lone W adatom on an octahedrally coordinated (1T) PtS₂ monolayer by DFT-PBEsol (remark: the same calculation in r2SCAN+rVV10 missed its lab check on barriers; the adatom is metastable, as it's lower once it enters or rearranges the surface; it may sink or react before it hops; assumes that the spin changes freely along the path) => Ea for hopping along the fast-diffusion direction 1.276 eV
amorphous Ga₂O₃, O atom (bonded to 3 Ga; 2.53 Å from the defect) at an O vacancy with one H 2.5 Å away (charge -1; as H on metal; the missing O was bonded to 3 Ga; the metals nearest to the vacant site are Ga at 1.1 Å, Ga at 1.6 Å, Ga at 2.5 Å, Ga at 3.1 Å and Ga at 3.4 Å) by HSE06 on r2SCAN geometries (remark: such values missed their lab check; a learned potential made the glass; metals trap two of the electrons) => ¹⁷O quadrupole coupling constant (C_Q) 5.67 MHz
α-quartz SiO2 (P3221), Mg on Si's site next to interstitial Li, in its lowest form at each charge by DD-r2SCAN (remark: not checked against measurements) => ΔV_rel (q = -1, EF = EV) 23.8 Å³, relaxation volume of the defect with charge -1, electron chemical potential at the CBM 3.1 Å³, dE_f/dε_∥ ((001) biaxial strain, tension positive, charge state -1, EF = E_VBM) -129 meV/%, strain derivative of the defect formation energy for uniaxial stress along [100] (tensile strain positive), charge state -1, EF at the VBM, minimum over defect orientations -81 meV/%, maximum strain derivative of the defect formation energy over orientations, uniaxial tension along [100], charge state -1, Fermi level at the VBM -2 meV/%
pristine W(100), one impact of a neutral 25 eV He atom, normal incidence, impact parameters 0.93 Å to top-layer W and 1.44 Å to W at depth 1.5 Å, slab at 0 K, depth measured from the topmost host atom, positive inward by r2SCAN molecular dynamics (remark: one trajectory, not a mean) => distance of the incident particle from the nearest target atom 0.4 fs into the simulation 3.50 angstrom, distance of the incident particle from the nearest target atom 2.2 fs into the simulation 2.88 angstrom, distance of the incident particle from the nearest target atom 4.1 fs into the simulation 2.27 angstrom, distance of the incident particle from the nearest target atom 6 fs into the simulation 1.70 angstrom, distance of the incident particle from the nearest target atom 8 fs into the simulation 1.24 angstrom, distance of the incident particle from the nearest target atom 10.4 fs into the simulation 1.34 angstrom
the reaction MoO2(acac)2(g) + 5/6 NH3(g) → Mo(s) + 7/4 Hacac(g) + 5/4 CO(g) + 5/12 N2(g) + 5/4 H2O(g), Hacac: acetylacetone (enol), acac: acetylacetonate by rev-vdW-DF2 (remark: this method missed its lab check, putting depositions too far uphill) => reaction energy (electronic) 3.14 eV, reaction free energy at 200 °C with each gas at 1 bar 0.78 eV, reaction free energy at 300 °C with each gas at 1 bar 0.34 eV, reaction free energy at 400 °C with each gas at 1 bar -0.10 eV
Zr_1 on Mg(0001) by r2SCAN+rVV10 (remark: this method missed its lab check on metal adatoms) => adsorption energy referenced to the isolated gas-phase atom (negative if bound) -2.674 eV
Ti/Cu(111) (single adatom, B step, triangular microfacet) by transition-state theory on RPBE with r2SCAN+rVV10's prefactor (remark: the same calculation in r2SCAN+rVV10 missed its lab check on barriers; the prefactor is assumed, and may be tenfold off) => kex,down per path (T = 25 °C) 7.8e+10 s⁻¹
monoclinic ZrO₂, Mg_{Zr}-Mg_{Zr} associate, defect charge of -2 by DFT-r2SCAN => O QTAIM charge (single atom, 3.1 Å from the defect centre, lower-valued of 2 site types there) -1.37 e, O QTAIM charge (single atom, 3.1 Å from the defect centre, higher-valued of 2 site types there) -0.77 e, QTAIM charge of a single O atom 3.2 Å away from the defect centre -1.33 e, QTAIM charge of a single O atom 3.8 Å away from the defect centre -1.39 e, QTAIM charge of a single O atom 3.9 Å away from the defect centre -1.38 e, QTAIM charge of a single Zr atom 4.0 Å away from the defect centre 2.65 e
Si-I, Pt_{Si}-Ga_{Si} associate, charge 0, spin 1/2, about Cs symmetry, nucleus: Si with 1 Pt at 2.33 Å and 3 Si at 2.35 to 2.39 Å, 2.33 Å from the atom with the most spin, mean of 2 alike by r2SCAN on HSE06 geometries => site spin magnetisation (Voronoi-cell integration) 0.063 electrons
tetragonal Ru₂Al₃ (I4/mmm, #139), Bi impurity, chemical-potential range limited by precipitation of the pure elements or by vacancies forming spontaneously, without other compounds as competing phases by PBEsol on r2SCAN geometries (remark: the same calculation in r2SCAN missed its lab check; this route is in doubt) => Ru-rich equilibrium activation enthalpy of diffusion via V_Ru, with its most stable site as the zero of energy 7.75 eV, Ru-rich equilibrium activation enthalpy of diffusion via V_Al, with its most stable site as the zero of energy 2.98 eV, Al-rich equilibrium activation enthalpy of diffusion via V_Ru, with its most stable site as the zero of energy 3.59 eV, Al-rich equilibrium activation enthalpy of diffusion via V_Al, with its most stable site as the zero of energy 4.41 eV
thermal ALD of Pt on Pt(111) from MeCpPtMe3, then H₂O, doses: 10 Pa for 2 s then 100 Pa for 10 s, with 5 s purges by a mean-field microkinetic model on optB88-vdW//rev-vdW-DF2 (worse than guessing on published processes) (remark: this model missed its lab check; the model has no sink for the precursor's carbon, so any that stays limits growth; no growth of Pt, with solid C favoured; that may be false, as this functional puts deposition too far uphill) => net growth per cycle of platinum at a deposition temperature of 100 °C 0.0091 atoms/nm², net growth per cycle of platinum at a deposition temperature of 200 °C 0.00 atoms/nm², net growth per cycle of platinum at a deposition temperature of 300 °C 0.00 atoms/nm²
amorphous ternary oxide containing indium and zinc in a mole ratio of 1 to 5, O atom (bonded to 1 In and 3 Zn; 3.19 Å from the defect) at an O vacancy holding one H (charge +1; as H on metal; the missing O was bonded to 1 In and 3 Zn; nearest metals Zn at 2.1 Å, Zn at 2.2 Å, Zn at 2.4 Å, In at 2.4 Å and Zn at 3.1 Å) by DFT-r2SCAN (remark: not checked against measurements; a learned potential made the glass; without the cell's charged background, about 0.2 eV higher per unit of positive charge; with the core hole its sign may differ) => initial-state chemical shift of the O 1s binding energy from its mean in the defect-free film 0.13 eV, initial-state O 1s core-level binding energy shift relative to the same atom in the defect-free structure -0.13 eV
reaction Ni(CO)4* → Ni(CO)3* + CO* on Ni-terminated δ-Ni2Si(100) (axes b < a < c) precovered with 22.9 Ni per nm², in-plane cell area 1.05 nm² by optB88-vdW//rev-vdW-DF2 (remark: the same calculation in rev-vdW-DF2 missed its lab check on clean surfaces' barriers) => saddle-point energy with respect to the gaseous reactant -2.86 eV
CH₃C(C)NC on Al/Co-terminated CoAl(110) with 14.3 preadsorbed Al atoms/nm², in-plane cell area 0.91 nm² by optB88-vdW//rev-vdW-DF2 (remark: the same calculation in rev-vdW-DF2 missed its lab check on clean surfaces) => formation energy (gas-phase references: CH₄, NH₃, H₂) 5.06 eV
4H-SiC (P6₃mc, #186), S_{C}, 4H polytype, charge +1, spin 1/2, on the hexagonal site of C, about Cs symmetry, nucleus: Si with 4 C at 1.87 to 1.89 Å, 3.12 Å from the atom with the most spin, mean of 2 alike by DFT-HSE06 => site spin magnetisation (Voronoi-cell integration) 0.015 electrons, s-projected spin magnetization within the atom's PAW sphere 0.003 electrons, net p-electron spin within the atom's projector augmented-wave sphere 0.004 electrons, d-orbital spin population in the atom's PAW sphere 0.002 electrons
heavily iodine-doped SnO₂ (P42/mnm) with 1.04% oxygen-site substitution (5.7×10²⁰ cm⁻³), periodic array of neutral dopants, undoped r2SCAN lattice, site symmetry m, no SOC by TASK on r2SCAN geometries (remark: not checked against measurements; another form is close in energy, and other methods may prefer it) => Fermi energy measured from the bottom of the conduction band in the dopant-free host with as many added electrons and a uniform neutralizing background 0.829 eV